r2SCAN predicts that FrV2S4 (space group Pnnm) has a nearest-neighbour bond length d(V–S) of 2.35 Å and a d_NN(Fr–Fr) of 3.40 Å. r2SCAN gives TaNb₂Mo (space group I4/mmm) a R(450 nm) of 56 %, a R(550 nm) of 54 %, a R(633 nm) of 57 % and a R(650 nm) of 58 %. r2SCAN gives SrSn2F6 (space group C2/c) a density of states effective mass for electrons of 2.6 m_e, a CB effective density of states at 300 K of 1e+20 cm⁻³, an energy separation to the next conduction band of 0.09 eV, an effective mass (holes) of 2.9 m_e, a density of states effective mass of holes of 5.4 m_e and an effective density of states at the valence band edge at 300 K of 3.2e+20 cm⁻³. r2SCAN+rVV10 predicts that Y4BeI5 (space group C2/m) has an unscreened Drude plasma frequency ħω_p of 1.46 eV, a smallest eigenvalue of the unscreened plasma frequency tensor of 0.90 eV, a lowest plasmon energy of 1.44 eV, a transparency window width above the plasmon energy of 0.00 eV, a percentage of solar radiation absorbed by an opaque slab of 73 % and a luminous transmittance T_lum for a 10 nm thin film of 64 %. r2SCAN gives CeVOTe2 (space group C2/m) a volume per atom of 22.6 Å^3/atom. r2SCAN gives Pd₃Pt₄In (space group C2/m) a d_NN(Pt–Pt) of 2.75 Å, a d_NN(Pd–Pd) of 2.78 Å and a nearest-neighbour bond length d(Pd–In) of 2.79 Å. r2SCAN+rVV10 predicts that La4CBiSb (space group Cmcm) has a 5d-projected electron count per La site in the occupied bands of 2.0, a 4f-projected electron count per La site in the occupied bands of 0.2, a barycentre of the filled part of the La 4f band referenced to the Fermi energy of -1.74 eV, a 2p-projected electron count per C site in the occupied bands of 3.0, a barycentre of the filled part of the C 2p band referenced to the Fermi energy of -2.12 eV and a 6s-projected electron count per Bi site in the occupied bands of 1.6. r2SCAN shifted to the HSE06 gap + spin-orbit coupling gives bismuth disulfide (space group C2/m) a computed absorption threshold measured from the band-gap energy of 0.16 eV, an energy at which direct absorption first reaches 10 per micrometre of 1.89 eV, a direct optical absorption coefficient α at λ = 589 nm of 19 per μm and an ideal solar cell efficiency η (thickness L = 0.5 μm, direct absorption) of 25.8 %. r2SCAN+rVV10 gives ScBr₂Cl (space group C2/m) a mean Sc Bader volume of 10.0 Å³, a mean Br Bader volume of 36.5 Å³ and a mean Cl Bader volume of 32.0 Å³. r2SCAN+U gives Fr₃CeF₆ (space group C2/m) a magnetic moment per atom of 0.10 μB per atom. HSE06 predicts that Na₂ZrSnSe₄ (space group P2/m) has a computed E_g of 0.12 eV. r2SCAN+rVV10 gives La₃Y₂Bi₃ (space group P6₃/mcm) a max. atomic-sphere spin moment m_s of 0.36 μB. r2SCAN gives Mg₂Pd₃Pt₃ (space group Pmmm) an average Bader charge of Mg of 1.65 e, an average Bader charge of Pd of -0.37 e and an average Bader charge of Pt of -0.73 e. r2SCAN gives TiP₄O₁₂ (space group C2/c) a mean Ti Bader volume of 6.8 Å³, a mean P Bader volume of 2.9 Å³ and a mean O Bader volume of 16.0 Å³. r2SCAN gives Ti6RhPt5 (space group C2/m) a 3d-projected electron count per Ti site in the occupied bands of 2.8, a barycentre of the filled part of the Ti 3d band referenced to the Fermi energy of -2.15 eV, a 4d-projected electron count per Rh site in the occupied bands of 8.3, a barycentre of the filled part of the Rh 4d band referenced to the Fermi energy of -2.95 eV, a 5d-projected electron count per Pt site in the occupied bands of 8.9 and a barycentre of the filled part of the Pt 5d band referenced to the Fermi energy of -4.22 eV. r2SCAN+rVV10 gives C₇H₄AgNO₅ (space group P2₁/c) a density of states effective mass of holes of 6.6 m_e, an effective density of states at the valence band edge at 300 K of 4.2e+20 cm⁻³ and a VB1–VB2 splitting of 0.00 eV. r2SCAN gives TbZn2PN4 (space group I-42m) a nearest-neighbour bond length d(P–N) of 1.65 Å, a nearest-neighbour bond length d(Zn–N) of 2.03 Å and a nearest-neighbour bond length d(Tb–N) of 2.40 Å. r2SCAN gives Nb12WAl3 (space group Pmmm) a mean Nb Bader volume of 17.5 Å³, a mean W Bader volume of 21.9 Å³ and a mean Al Bader volume of 15.9 Å³. r2SCAN+rVV10 predicts that C₂H₉NO₆P₂ (space group P1̄) has an average Bader charge of C of -0.45 e, an average Bader charge of H of 0.42 e, an average Bader charge of P of 3.66 e, an average Bader charge of O of -1.51 e and an average Bader charge of N of -1.12 e. r2SCAN predicts that Sc₃Ni₂Ir (space group P4/mmm) has a nearest-neighbour bond length d(Sc–Ni) of 2.73 Å and a nearest-neighbour bond length d(Sc–Ir) of 2.77 Å. r2SCAN gives Sc₂HfGa (space group P4/mmm) a ρλ figure of merit along the worst transport axis of 23.1 ×10⁻¹⁶ Ω m². r2SCAN predicts that Ce₄B₂N₅ (space group C2/m) (remark: metallic, and in good metals electrons carry most of the heat) has a Pugh's ductility index (B/G) of 1.53, a P-wave velocity V_P of 6.02 km/s, a speed of sound (transverse waves) of 3.56 km/s, a Debye sound velocity v_D of 3.94 km/s, a Debye temperature of 490 K and a minimal lattice thermal conductivity (k_min) of 1.3 W/(m·K). r2SCAN predicts that Tm₆SbO₁₂ (space group R3̄) (remark: 4f levels left out) has a total mag. moment w/o 4f contribution of 1 μB per formula unit, a magnetization excluding 4f moments of 0.048 T and a percent spin polarization at the Fermi level excluding 4f moments of -100. r2SCAN predicts that MnNi2 (space group Cmcm) has an interband ε_2 at 0.5 eV of 31, an interband ε_2 at 0.75 eV of 25, an interband ε_2 at 1 eV of 27, an interband ε_2 at 1.25 eV of 26, an interband ε_2 at 1.5 eV of 24 and an interband ε_2 at 2 eV of 21.